DFT results

## SbSiTe3 (R-3)
r2SCAN, of the electrons alone, at long wavelengths results
birefringence Δn: 1.075
refractive index: 3.956

## columbite-type V$_{2}$ZnO$_{6}$
r2SCAN+U, of the electrons alone, at long wavelengths results
birefringence Δn: 0.230
refractive index: 2.558

## TaTiSbO$_{6}$ (Cc)
r2SCANh, of the electrons alone, at long wavelengths results
birefringence Δn: 0.126
refractive index: 2.294

## BaZnO2 (P3121)
r2SCANh, of the electrons alone, at long wavelengths results
birefringence Δn: 0.010
refractive index: 1.918

## Cd$_{2}$Mg$_{2}$TeS$_{3}$ (C2)
HSEsol, of the electrons alone, at long wavelengths results
birefringence Δn: 0.010
refractive index: 2.213

## liberite (BeLi$_{2}$SiO$_{4}$)
HSE06, of the electrons alone, at long wavelengths results
birefringence Δn: 0.015
refractive index: 1.620
measured: refractive index = 1.628 (at 589 nm, middle principal value)

## TaCu$_{2}$AgS$_{4}$ (P$\bar{4}$2m)
r2SCANh, of the electrons alone, at long wavelengths results
birefringence Δn: 0.101
refractive index: 2.226

## weberite-type TaLa$_{3}$O$_{7}$
HSE06, of the electrons alone, at long wavelengths results
birefringence Δn: 0.017
refractive index: 2.044

## MgSr$_{2}$Sb$_{2}$ (Cmc2$_{1}$)
HSEsol, of the electrons alone, at long wavelengths results
birefringence Δn: 0.068
refractive index: 2.881

## CdCu$_{2}$GeSe$_{2}$S$_{2}$ (C2)
r2SCAN, of the electrons alone, at long wavelengths results
birefringence Δn: 0.175
refractive index: 3.115

## Cu$_{2}$SiTe$_{3}$ (Cc)
r2SCAN, of the electrons alone, at long wavelengths results
birefringence Δn: 0.378
refractive index: 3.798

## TaAg$_{3}$Te$_{4}$ (P$\bar{4}$3m)
r2SCAN, of the electrons alone, at long wavelengths results
birefringence Δn: 0.000
refractive index: 2.595

## MgRa$_{2}$O$_{3}$ (Immm)
r2SCAN, of the electrons alone, at long wavelengths results
birefringence Δn: 0.117
refractive index: 2.020

## MgCdZn2Te4 (I-42m)
HSEsol, of the electrons alone, at long wavelengths results
birefringence Δn: 0.002
refractive index: 2.588

## CoBa$_{2}$O$_{3}$ (Immm)
HSE06, on the structure from r2SCAN+rVV10, of the electrons alone, at long wavelengths results
birefringence Δn: 0.026
refractive index: 2.073

## wolframite-type MnMoO4 (P2/c)
HSE06, on the structure from r2SCAN+U, of the electrons alone, at long wavelengths results
birefringence Δn: 0.223
refractive index: 2.351
measured: MnMoO4 (C2/m): refractive index = 2.11 (mean index, strongly birefringent)

## V$_{2}$Mg$_{3}$O$_{8}$ (Cmce)
r2SCAN, of the electrons alone, at long wavelengths results
birefringence Δn: 0.027
refractive index: 1.886

## Al$_{2}$CaO$_{4}$ (P2$_{1}$/m)
r2SCAN, of the electrons alone, at long wavelengths results
birefringence Δn: 0.020
refractive index: 1.756
measured: Al2CaO4 (P21/c): size of the birefringence = 0.02 (single crystal, at 589 nm), refractive index = 1.643 (at 589 nm)

## GaNa$_{3}$S$_{3}$ (P2$_{1}$/c)
r2SCAN, of the electrons alone, at long wavelengths results
birefringence Δn: 0.036
refractive index: 1.916

## KGaTe2 (I-42d)
HSE06+D3, of the electrons alone, at long wavelengths results
birefringence Δn: 0.122
refractive index: 2.470

## defect chalcopyrite Al$_{2}$ZnTe$_{4}$
r2SCAN, of the electrons alone, at long wavelengths results
birefringence Δn: 0.010
refractive index: 2.692

## Hf$_{2}$La$_{2}$O$_{7}$ pyrochlore
r2SCAN0, of the electrons alone, at long wavelengths results
birefringence Δn: 0.000
refractive index: 1.972

## Rb2WO4 (C2/m)
HSE06, of the electrons alone, at long wavelengths results
birefringence Δn: 0.011
refractive index: 1.561

## RhFeZnO$_{4}$ (Imma)
HSE06, on the structure from r2SCAN+U, of the electrons alone, at long wavelengths results
birefringence Δn: 0.108
refractive index: 2.288